Compound & Symmetry & Theory & Remark & CBM effective mass [m0] \\
\hline
CaAlBiO & P6$_3$mc & SOGGA11 & - & 0.18 \\
LaHSe$_2$ & P2$_1$/m & PBEsol & - & 1.12 \\
GaAl$_4$P$_5$ & I$\bar{4}$m2 & PBEsol & doubtful & 0.33 \\
strontium metaniobate & C2/m & r2SCAN & - & 1.14 \\
Na$_2$GaAlO$_4$ & I$\bar{4}$ & LDA & - & 0.38 \\
Zn$_2$GaPN$_4$ & I$\bar{4}$ & r2SCAN & - & 0.30 \\
In$_3$Al$_3$P$_2$As$_4$ & P3m1 & HSE06 & - & 0.10 \\
In$_3$Ga$_3$AlAs$_7$ & R3m & r2SCAN & doubtful: the gap is so narrow that the bands may be inverted & 0.03 \\
Mg$_3$ZnSeTe$_3$ & R3m & PBEsol & - & 0.14 \\
La$_3$LuAu$_4$O$_4$ & I4mm & optPBE-vdW & doubtful & 0.16 \\
Mg$_3$Zn$_2$HgS$_6$ & P3m1 & r2SCAN & - & 0.25 \\
Na4SeS3 & P3m1 & PBEsol & - & 0.41 \\
TiSi$_3$C$_4$ & P$\bar{4}$m2 & PBEsol & - & 0.37 \\
SnHfO$_3$ & R3m & mBEEF & - & 0.43 \\
MgSc$_2$O$_4$ & Cmce & r2SCAN & - & 1.18 \\
Cd$_4$Zn$_2$Se$_2$TeS$_3$ & P1 & PBEsol & - & 0.10 \\
BeGePAs & I2$_1$2$_1$2$_1$ & PBEsol & - & 0.31 \\
AlGa$_3$Se$_4$F$_4$ & P3m1 & HSE06+D3(BJ) & - & 0.23 \\
AuAlS$_2$ & I$\bar{4}$2d & mBJ & - & 0.25 \\
RbMgSb & P4/nmm & PBEsol & - & 0.28 \\
YInSe2 & R-3m & r2SCAN & - & 0.70 \\
Zn$_5$S$_2$Se$_2$Te & R3m & PBEsol & doubtful: the gap is so narrow that the bands may be inverted & 0.11 \\
CsRbLi$_2$Te$_2$ & P4mm & PBEsol & - & 0.24 \\
Fr$_3$LaF$_6$ & I4/m & PBEsol & - & 0.41 \\
Ca$_2$Y$_4$SO$_7$ & R3m & r2SCAN & - & 0.74 \\
Ag2CdSiS4 & Pmn21 & MS-PBEl & - & 0.22 \\
In2Al3P5 & I-4m2 & TM & - & 0.33 \\
KRhSe$_2$ & R$\bar{3}$m & r2SCAN & - & 0.34 \\
Al$_6$As$_5$Sb & Pmm2 & r2SCAN & doubtful & 0.29 \\
CdAl$_2$Se$_3$Te & P1 & BEEF-vdW & - & 0.18 \\
AgGaSTe & I2$_1$2$_1$2$_1$ & r²SCAN+SOC & - & 0.13 \\
In$_4$Al$_3$GaO$_{12}$ & P$\bar{1}$ & r²SCAN+rVV10 & - & 0.27 \\